Calculated properties

CH3C(CH3)NC(CH3)NC(CH2)CH2* → CH3C(CH2)NC(CH3)NC(CH2)CH2* + H* on Cu(111) / rev-vdW-DF2 (remark: this method missed its lab check) / activation barrier relative to the adsorbed reactant: 0.67 eV
gas-phase dissociative electron attachment e⁻ + GaF3(PMe3) → GaF2(PMe3)⁻ (as loosely held pieces) + F / ωB97M-V//ωB97X-D3(BJ) (remark: not checked against measurements) / thermodynamic threshold (T = 0 K): 3.44 eV
Lu4B3C4 in P-1, r2SCAN structure, axes a < b < c / LAK + Boltzmann transport with a constant relaxation time (remark: the same calculation in r2SCAN missed its lab check on Hall coefficients for a constant mean free path; the mean Hall coefficient's sign depends on the scattering that is assumed; so anisotropic that a polycrystal's value can lie far from the mean) / low-field ordinary Hall constant at 295 K, averaged over field directions (positive if hole-like): -0.941 ×10⁻¹⁰ m³/C
CoSi2(375), fluorite structure, unreconstructed, vicinal to (111), terraces terminated by a complete Si-Co-Si trilayer, third most stable edge termination in PBEsol at mid-range chemical potentials, lowest-coordinated atom 4-fold Co, Si deficit of 1 per period relative to bulk plus terraces / LDA on rescaled PBEsol geometries (remark: not checked against measurements) / surface energy γ (chemical potentials midway between the pure elements' limits): 2.3 J/m2